{"compound": "Hf2ZrSeTe5", "space_group": "P3m1", "method": "HISS+SOC", "calculated energy gap [eV]": 0.00}
{"compound": "La4SeS3At4", "space_group": "Cm", "method": "DD-RSH-CAM", "calculated energy gap [eV]": 3.53}
{"compound": "BeZnSi2Sb4", "space_group": "I-4", "method": "DFT-HSE06", "formation energy from the elements [eV atom⁻¹]": -0.01}
{"compound": "Zr3Ti3Ge2P", "space_group": "P-62m", "method": "PBEsol+DMFT", "largest persistent d-electron local moment in the paramagnet [μB]": 0.093, "maximum equal-time d-shell moment [μB]": 1.630, "quasiparticle mass renormalization": 1.096}
{"compound": "Mg3Y6Al2In", "space_group": "Immm", "method": "DFT-r2SCAN", "V/N [Å³/atom]": 25.5}
{"compound": "rhombohedral BaTiO3", "space_group": "R3m", "system": "-2.4% uniaxial strain along [1-100], other dimensions held", "lab value": "unstrained BaTiO3 (tetragonal, P4mm): smallest direct gap 3.13 eV (single crystal, 298 K, from k^2 extrapolation, optical absorption edge)", "method": "DFT (LDA)", "calculated smallest valence-to-conduction band gap at the same k-point [eV]": 2.316}
{"compound": "CoNi3", "space_group": "I4/mmm", "method": "DFT-HSE06", "remark": "doubtful: the cell isn't fully relaxed", "calculated energy gap [eV]": 0.00}
{"compound": "LiAgAl2Te3Se", "space_group": "Cm", "method": "PET-OMat-S (machine-learned potential)", "V/N [Å³/atom]": 29.0}
{"compound": "CaPdRuSi2", "space_group": "I-4m2", "method": "WC", "remark": "doubtful: it includes the strain energy of another functional's geometry", "formation energy from the elements [eV atom⁻¹]": -0.79}
{"compound": "Al5P3O3", "space_group": "Pmm2", "method": "SevenNet-0 (machine-learned potential)", "formation energy from the elements [eV atom⁻¹]": -1.48}
{"compound": "scheelite-type HfSiO4", "space_group": "I4_1/a", "system": "ε_biax = -2.4% in the (110) plane", "method": "HSE12s", "calculated smallest valence-to-conduction band gap at the same k-point [eV]": 7.101}
{"compound": "C40 VSi2", "space_group": "P6222", "method": "DFT-r2SCAN", "remark": "without LO-TO splitting", "highest-frequency Γ mode without LO–TO splitting [1/cm]": 429}
{"compound": "Rh2PtGa", "space_group": "P4/mmm", "method": "N12", "lowest optical-branch frequency at the BZ center (negative for an imaginary mode) [1/cm]": 104.1}
{"compound": "scheelite SrWO4", "space_group": "I41/a", "method": "DFT-HSE06", "calculated energy gap [eV]": 5.95}
{"compound": "In4Al2PSb5", "space_group": "P3m1", "method": "GAM", "remark": "without LO-TO splitting", "highest-frequency Γ mode without LO–TO splitting [1/cm]": 316}
{"compound": "Ga5PSb4", "space_group": "I-4", "method": "DFT-r2SCAN", "remark": "without LO-TO splitting", "highest-frequency Γ mode without LO–TO splitting [1/cm]": 335}